DFT results

| compound | symmetry | case | method | remark | heat of solution of Au from bulk gold [eV] |
|---|---|---|---|---|---|
| WC | P-6m2 | Au_i | RPBE on r²SCAN geometries | not checked against measurements; it pushes an atom of C off its site | 13.16 |